Formula	Symmetry	Case	Method	Remark	Result
4H-SiC	P63mc	As on Si's site next to N on C's site, 4H polytype, charge +1, spin 1/2, on the hexagonal site of C and the quasi-cubic site of Si, about Cs symmetry, nucleus: N with 3 Si at 1.80 to 1.81 Å, part of the defect, 2.39 Å from the atom with the most spin	PBEsol on HSE06 geometries	-	isotropic ¹⁴N hfcc 63.0 MHz; axial part b of the ¹⁴N hyperfine interaction (A∥ = a_iso + 2b) 10.6 MHz; ¹⁴N quadrupole coupling constant e²qQ/h -0.72 MHz; Voronoi spin population of the atom 0.222 electrons
w-AlN	-	C_N, charge +1, spin 1, about C1 symmetry, nucleus: N with 4 Al at 1.85 to 1.92 Å, 3.14 Å from the atom with the most spin, mean of 2 alike	r²SCAN on HSE06 geometries	in a test radical the isotropic part was over 25% off the all-electron value	isotropic ¹⁴N hfcc 2.52 MHz; axial part b of the ¹⁴N hyperfine interaction (A∥ = a_iso + 2b) 1.64 MHz
hexagonal BN	-	V_B–H_i center, at the measured lattice, charge 0, spin 1, about C2v symmetry, nucleus: N with 2 B at 1.40 Å, with the most spin, mean of 2 alike	DD-PBE0 on HSE06 geometries	-	isotropic ¹⁴N hfcc 30.7 MHz; axial part b of the ¹⁴N hyperfine interaction (A∥ = a_iso + 2b) 20.1 MHz; ¹⁴N quadrupole coupling constant e²qQ/h 4.72 MHz; Voronoi spin population of the atom 0.785 electrons
sinoite (N2OSi2)	-	N_O, charge +1, spin 1, about Cs symmetry, nucleus: N with 2 Si at 1.77 Å, part of the defect and with the most spin	PBEsol on HSE06 geometries	HSE06, which gave the structure, may spread the hole too far	isotropic ¹⁴N hfcc 14.4 MHz; axial part b of the ¹⁴N hyperfine interaction (A∥ = a_iso + 2b) -15.2 MHz; ¹⁴N quadrupole coupling constant e²qQ/h -2.55 MHz; Voronoi spin population of the atom 1.251 electrons
beta-N4Si3	-	B_Si–P_Si center, charge -1, spin 1/2, about C1 symmetry, nucleus: N with 1 B at 1.60 Å, 1 P at 1.67 Å and 1 Si at 1.76 Å, 1.67 Å from the atom with the most spin	HSE06	this charge is never the stable one	isotropic ¹⁴N hfcc 61.2 MHz; axial part b of the ¹⁴N hyperfine interaction (A∥ = a_iso + 2b) 4.40 MHz; ¹⁴N quadrupole coupling constant e²qQ/h -2.53 MHz; ηQ 0.67; Voronoi spin population of the atom 0.099 electrons; integrated s spin density inside the atomic PAW sphere 0.019 electrons
wurtzite OZn	-	F_O–N_O center, charge +1, spin 1/2, about Cs symmetry, nucleus: N with 4 Zn at 1.91 to 2.04 Å, part of the defect and with the most spin	PBEsol on HSE06 geometries	-	isotropic ¹⁴N hfcc 13.3 MHz; axial part b of the ¹⁴N hyperfine interaction (A∥ = a_iso + 2b) 20.6 MHz; ¹⁴N quadrupole coupling constant e²qQ/h 3.42 MHz; Voronoi spin population of the atom 0.449 electrons
wurtzite GaN	-	Mg_Ga–V_Ga center, charge -1, spin 3/2, about C1 symmetry, nucleus: N with 3 Ga at 1.93 Å, 3.51 Å from the atom with the most spin	HSE06	-	isotropic ¹⁴N hfcc 12.2 MHz; axial part b of the ¹⁴N hyperfine interaction (A∥ = a_iso + 2b) 12.2 MHz; ¹⁴N quadrupole coupling constant e²qQ/h 3.88 MHz; ηQ 0.03; Voronoi spin population of the atom 0.805 electrons; integrated s spin density inside the atomic PAW sphere 0.023 electrons
GaInO4Zn	No. 10	N_O, Ga and Zn ordered in rows, charge +1, spin 1, on the O site with 2 Ga and 2 Zn at a mean 1.99 Å, about Cs symmetry, nucleus: N with 1 Ga at 1.95 Å and 2 Zn at 2.04 to 2.05 Å, part of the defect and with the most spin	PBEsol on HSE06 geometries	this charge is never the stable one	isotropic ¹⁴N hfcc 15.7 MHz; axial part b of the ¹⁴N hyperfine interaction (A∥ = a_iso + 2b) -14.9 MHz; ¹⁴N quadrupole coupling constant e²qQ/h -3.72 MHz; Voronoi spin population of the atom 1.248 electrons
monoclinic HfO2	No. 14	N_i–N_i center, charge +1, spin 1/2, about C1 symmetry, nucleus: N with 1 N at 1.31 Å, 1 O at 1.38 Å and 3 Hf at 2.12 to 2.87 Å, part of the defect and with the most spin	HSE06	this charge is never the stable one	isotropic ¹⁴N hfcc 65.0 MHz; axial part b of the ¹⁴N hyperfine interaction (A∥ = a_iso + 2b) 23.1 MHz; ¹⁴N quadrupole coupling constant e²qQ/h 5.39 MHz; ηQ 0.48; Voronoi spin population of the atom 0.382 electrons; integrated s spin density inside the atomic PAW sphere 0.025 electrons
bixbyite In2O3	Ia-3	N on O's site next to Si on In's site, charge +3, spin 1/2, on the In site with 6 O at a mean 2.19 Å, about C1 symmetry, nucleus: N with 1 O at 1.36 Å and 1 Si at 1.79 Å, part of the defect and with the most spin	PBEsol on HSE06 geometries	-	isotropic ¹⁴N hfcc 21.9 MHz; axial part b of the ¹⁴N hyperfine interaction (A∥ = a_iso + 2b) 32.8 MHz; ¹⁴N quadrupole coupling constant e²qQ/h -4.64 MHz; Voronoi spin population of the atom 0.652 electrons
diamond cubic Si	No. 227	N_Si–O_i center, charge 0, spin 1/2, about C1 symmetry, nucleus: N with 3 Si at 1.79 to 1.85 Å, part of the defect, 3.21 Å from the atom with the most spin	HSE06	-	isotropic ¹⁴N hfcc 22.8 MHz; axial part b of the ¹⁴N hyperfine interaction (A∥ = a_iso + 2b) 1.73 MHz; ¹⁴N quadrupole coupling constant e²qQ/h -2.85 MHz; ηQ 0.42; Voronoi spin population of the atom 0.058 electrons; integrated s spin density inside the atomic PAW sphere 0.008 electrons
HfSiO4	I41/amd	N on O's site next to interstitial H, charge +1, spin 1/2, about C1 symmetry, nucleus: N with 1 H at 1.03 Å, 1 Si at 1.75 Å and 2 Hf at 2.23 to 2.69 Å, part of the defect and with the most spin	PBEsol on HSE06 geometries	this charge is never the stable one	isotropic ¹⁴N hfcc 17.6 MHz; axial part b of the ¹⁴N hyperfine interaction (A∥ = a_iso + 2b) 31.4 MHz; ¹⁴N quadrupole coupling constant e²qQ/h 3.71 MHz; Voronoi spin population of the atom 0.609 electrons